DFT results

Calculations on the H-Ca pair (Hᵢ–Ca_Al) in 2H-aluminium nitride (charge +1, spin 1/2, about C1 symmetry, nucleus: Al with 4 N at 1.86 to 1.90 Å, 1.9 Å from the atom with the most spin) with HSE06 yield a ²⁷Al CQ of 6.53 MHz, a η_EFG of 0.51, a Voronoi atomic spin population ρ of -0.004 electrons, a s-orbital spin population in the atom's PAW sphere of -0.003 electrons, a site-projected net spin of p character (PAW sphere) of -0.006 electrons and a d contribution to the site's PAW-sphere spin magnetisation of 0.003 electrons.

Calculations on the vacancy-Hf pair (V_Al–Hf_Al) in α-aluminum(III) oxide (No. 167) (charge 0, spin 1, about C1 symmetry, nucleus: Al with 6 O at 1.84 to 1.99 Å, 3.38 Å from the atom with the most spin) with DD-PBE0 on HSE06 geometries yield a ²⁷Al CQ of -2.11 MHz and a Voronoi atomic spin population ρ of -0.004 electrons.